Al3Sc (space group Pm-3m), L12 structure, in compression along [111], other stresses relaxed; r2SCAN meta-GGA; interatomic distance of the Al-Al neighbours stretched most by the load at 0% strain in compression: 2.887 Å; interatomic distance of the Al-Al neighbours stretched most by the load at 0.8% strain in compression: 2.890 Å; interatomic distance of the Al-Al neighbours stretched most by the load at 2% strain in compression: 2.896 Å; interatomic distance of the Al-Al neighbours stretched most by the load at 4% strain in compression: 2.908 Å; interatomic distance of the Al-Al neighbours stretched most by the load at 6% strain in compression: 2.924 Å; interatomic distance of the Al-Al neighbours stretched most by the load at 8% strain in compression: 2.941 Å